Calculated properties

Calculations on Mg5Pt2Ag (space group Pbam) with DFT-r2SCAN yield an ε″ (interband, 3 eV) of 5.4 and an ε″ (interband, 5 eV) of 3.6. With DFT-r2SCAN, we obtain for Sr6CuC2N7 (space group P21/c) a convex hull distance ΔE_hull of 0.0 meV atom⁻¹, an atomisation energy per atom of 4.82 eV/atom and a volumetric mass density of 4.24 g/cc. Calculations on Ti3RhS6 (space group R-3) with DFT-r2SCAN yield a volume per atom of 17.3 Å³/atom. With DFT-r2SCAN, we obtain for MnCuAu2 (space group Pmmn) a volume per atom of 15.4 Å³/atom. With DFT-r2SCAN, we obtain for Mg4Pd3 (space group R-3) a shortest Mg–Pd bond length of 2.72 Å and a dNN(Mg–Mg) of 2.78 Å. Calculations on RuMg2La (space group Pnma) with DFT-r2SCAN yield a La 5d PDOS at EF (states/eV/La atom) of 0.51, a La 4f PDOS at EF (states/eV/La atom) of 0.062 and a Ru 4d PDOS at EF (states/eV/Ru atom) of 0.42. With r²SCAN+rVV10, we obtain for CrSe3 (space group P21/c) an effective mass of electrons of 0.79 m₀. With r²SCAN+rVV10, we obtain for Bi4Zr5 (space group I4/m) a bismuth electric field gradient (Vzz) of -22.4 ×10²¹ V/m², an asymmetry parameter η of the Bi EFG tensor of 0.50, an absolute value of eQV_zz/h at the bismuth nucleus of 228 MHz and a highest pure quadrupole resonance frequency of bismuth of 37.3 MHz.